DFT results

W2Au (Cmme) by r²SCAN => formation energy from the elements 0.2 eV per atom
Fe3Zn (Fm-3m) by r²SCAN => formation energy from the elements 0.0 eV per atom
MnIr2Pd (P4/nmm) by r²SCAN => formation energy from the elements -0.2 eV per atom
KTi2OTe2 (P4/mmm) by r²SCAN+rVV10 => formation energy from the elements -1.7 eV per atom
BiTcO5 (P212121) by r²SCAN => formation energy from the elements -1.4 eV per atom
La2Ir2In (P4/mbm) by r²SCAN => formation energy from the elements -0.7 eV per atom
CsY21Ni14Si14Cl14 (P-3) by r²SCAN+rVV10 => formation energy from the elements -1.4 eV per atom
NaYbAlH2F4 (P321) by r²SCAN => formation energy from the elements -2.6 eV per atom
Sr7PbCu16O24 (Pmmm) by r²SCAN+U => formation energy from the elements -1.5 eV per atom
Pd7B4 (C2/c) by r²SCAN => formation energy from the elements -0.2 eV per atom
Sc3As2S (Immm) by r²SCAN => formation energy from the elements -1.8 eV per atom
Mo2FeAl3 (R-3m) by r²SCAN => formation energy from the elements -0.2 eV per atom
Li2MgHfO4 (P2/c) by r²SCAN => formation energy from the elements -3.0 eV per atom
Tl3In5S8 (Cc) by r²SCAN => formation energy from the elements -0.7 eV per atom
TaO (Pm-3m) by PBEsol => formation energy from the elements -2.1 eV per atom
RbTiVS4 (Cm) by r²SCAN => formation energy from the elements -1.5 eV per atom
Li14Pt3Au2B10C10 (R-3m), spin-paired calculation by r²SCAN+D4 => formation energy from the elements -0.4 eV per atom
K4CaSi2S6 (C2) by HSE06 => formation energy from the elements -1.4 eV per atom
Hf3Au2N2 (Pmmn) by r²SCAN => formation energy from the elements -1.3 eV per atom
Zn4Sb2O9 (P-3c1) by HSE06 => formation energy from the elements -1.4 eV per atom
Mg4Cd10SiTe16 (I-42m) by r²SCAN+rVV10 => formation energy from the elements -0.6 eV per atom
Sr2Ta5O9 (P4/mmm) by r²SCAN => formation energy from the elements -2.8 eV per atom
Nb3Mn2Si3 (Cmcm) by r²SCAN => formation energy from the elements -0.6 eV per atom
ordered In0.5Al0.5Te (I4/mcm) by r²SCAN+rVV10 => formation energy from the elements -0.5 eV per atom